DFT results

1. cubic Ba1 O4 Sr3 in Pm-3m: r²SCAN D_calc 5.26 g/cc, decomposition energy (negative if stable) 43 meV per atom, atomization energy per atom 5.23 eV per atom
2. YB3O6 in P21: r²SCAN D_calc 4.30 g/cc, decomposition energy (negative if stable) 28 meV per atom, atomization energy per atom 6.91 eV per atom
3. monoclinic Cu2 La1 O4 in C2/c: r²SCAN+U D_calc 6.49 g/cc, decomposition energy (negative if stable) -21 meV per atom
4. rhombohedral B1 Co1 O3 in R-3c: r²SCAN+U D_calc 4.99 g/cc, decomposition energy (negative if stable) 49 meV per atom
5. Mg2Pd6B in P-3m1: r²SCAN D_calc 8.83 g/cc, decomposition energy (negative if stable) 61 meV per atom, atomization energy per atom 4.33 eV per atom, DOS at the Fermi level 0.22 per eV per atom
6. tetragonal Ac8 Al7 Ba2 Cs1 O34 Ta2 Ti2 in P4/mmm: r²SCAN D_calc 7.96 g/cc, decomposition energy (negative if stable) -2 meV per atom, atomization energy per atom 6.71 eV per atom
7. triclinic Bi1 F6 Ni1 in P-1: r²SCAN D_calc 5.49 g/cc, decomposition energy (negative if stable) 56 meV per atom, atomization energy per atom 3.75 eV per atom, DOS at the Fermi level 0.19 per eV per atom
8. hexagonal Cs1 Sb4 Te1 Ti3 in P6/mmm: r²SCAN+rVV10 D_calc 5.72 g/cc, decomposition energy (negative if stable) 109 meV per atom, atomization energy per atom 3.82 eV per atom, DOS at the Fermi level 0.38 per eV per atom
9. tetragonal Hg1 In2 S6 Sn1 in I4_1/amd: r²SCAN D_calc 5.11 g/cc, decomposition energy (negative if stable) 21 meV per atom, atomization energy per atom 3.20 eV per atom
10. hexagonal Al3 C5 Hf3 in P6_3/mmc: r²SCAN D_calc 8.60 g/cc, decomposition energy (negative if stable) -4 meV per atom, atomization energy per atom 6.89 eV per atom, DOS at the Fermi level 0.07 per eV per atom
11. monoclinic Be7 Hg1 Te8 in C2: r²SCAN D_calc 5.56 g/cc, decomposition energy (negative if stable) 21 meV per atom, atomization energy per atom 3.24 eV per atom
12. triclinic Ag23 Au1 F48 K1 Ni7 in P-1: r²SCAN+U D_calc 6.13 g/cc
13. orthorhombic Ge1 O6 Si2 in Pbcn: r²SCAN+rVV10 D_calc 5.12 g/cc, decomposition energy (negative if stable) 120 meV per atom, atomization energy per atom 5.94 eV per atom
14. monoclinic Bi1 Na1 S2 in C2/c: r²SCAN+rVV10 D_calc 5.25 g/cc, decomposition energy (negative if stable) 20 meV per atom, atomization energy per atom 3.33 eV per atom
15. CrCoAs in P-62m: r²SCAN D_calc 7.74 g/cc, decomposition energy (negative if stable) 47 meV per atom, atomization energy per atom 3.92 eV per atom, DOS at the Fermi level 0.37 per eV per atom
16. tetragonal Ca1 Hg5 S8 Zn2 in P-42m: r²SCAN D_calc 6.00 g/cc, atomization energy per atom 2.57 eV per atom